DFT results

Crystal & System & Functional & Remark & Core-level Ga 2p3/2 binding-energy shift (relative to the substrate's own line) [eV] \\
\hline
amorphous InGaZnO4 with 6.9 OH groups/nm² & surface Ga atom (bonded to 4 O, and to O of the adsorbate; 2.4 Å below the adsorbate-free surface's top heavy atom) beside intact adsorbed HCOOH, surface coverage 0.86 nm⁻² & HSE06 ΔSCF on r2SCAN+rVV10 geometries & its lab check passed, but had no case like this; one small patch, and a learned potential made the glass; the surface is metastable, as it has a lower form & 0.67 \\